Computed values

According to PBE, a nanosheet of InSe (indium(II) selenide) has an ionisation energy of 5.4 eV.
According to HSE06, a nanosheet of PbSb2Te4 has an ionisation energy of 5.3 eV.
According to vdW-DF-cx, a nanosheet of MgI2 (magnesium diiodide) (-1.6% uniaxial strain in its plane, at right angles to a shortest lattice vector) has an ionisation energy of 6.2 eV.
At the WC level, a sheet of ZrS2 (on the lattice of SnS2) shows an ionisation energy of 6.4 eV.
According to PBE, a nanosheet of SnGe3Se4 (+0.8% biaxial strain in its plane) (remark: doubtful) has an ionisation energy of 4.5 eV.
According to PBEsol, a nanosheet of LaTe2I2 (on the lattice of HfTe2I2) has an ionisation energy of 5.3 eV.
At the PBE level, a nanosheet of GeS (germanium(II) sulfide) shows an ionisation energy of 5.1 eV.
According to PBEsol, a nanosheet of PbBi2Te4 has an ionisation energy of 5.4 eV.